At the HSE06 level, thortveitite-type magnesium pyroarsenate shows a computed VBM–CBM gap of 5.52 eV. At the r2SCAN+rVV10 level, Fr₃Cu₂Br₇ (space group No. 139) shows a L* (CIELAB colour) of 19, a CIELAB red-green coordinate a* of 25, a b* of -18 and a C* of 31. At the r2SCAN level, TlBa₂PuO₆ (space group No. 12) shows a ΔEf of -2.55 eV/atom. According to r2SCAN, LaNiGe₃ (space group No. 65) has a DOS(EF) of 0.29 per eV per atom. At the r2SCAN level, Ta₅Ge (space group No. 65) shows a mean Bader atomic volume of tantalum of 17.2 Å3 and a mean Bader atomic volume of germanium of 18.8 Å3. At the r2SCAN level, Ca₂Pd₄InAs₃ (space group No. 115) shows a mean Bader atomic volume of calcium of 14.1 Å3, a mean Bader atomic volume of palladium of 20.9 Å3, a mean Bader atomic volume of indium of 19.5 Å3 and a mean Bader atomic volume of arsenic of 21.4 Å3. At the r2SCAN level, SrCrNpO₆ (space group No. 163) shows a magnetization of 0.27 T. According to r2SCAN+rVV10, TlIn2UBr8 (space group P2/m) has an electronic density of states N(EF) with SO coupling of 0.39 per eV per atom.